First-principles data

With HSE06, we obtain for Fe_i in 4H-silicon carbide (P63mc) (4H polytype, charge 0, spin 1, about C3v symmetry, nucleus: C with 4 Si at 1.81 to 1.96 Å and 1 Fe at 2.05 Å, 2.05 Å from the atom with the most spin, mean of 3 alike) a smallest-magnitude principal value of the ¹³C hyperfine tensor of 1.77 MHz, an intermediate-magnitude principal value of the ¹³C hyperfine tensor of -2.04 MHz, a ¹³C hyperfine tensor eigenvalue with the largest absolute value of -4.16 MHz and a part of the ¹³C hyperfine constant a_iso due to core-electron spin polarization of -0.58 MHz. With HSE06, we obtain for As_C in cubic diamond (carbon) (charge 0, spin 1/2, about C3v symmetry, nucleus: C with 4 C at 1.54 Å, 4.64 Å from the atom with the most spin, mean of 3 alike) (remark: the cell is far too small for this state) a smallest-magnitude principal value of the ¹³C hyperfine tensor of 30.9 MHz, an intermediate-magnitude principal value of the ¹³C hyperfine tensor of 31.0 MHz, a ¹³C hyperfine tensor eigenvalue with the largest absolute value of 31.6 MHz and a part of the ¹³C hyperfine constant a_iso due to core-electron spin polarization of 0.85 MHz.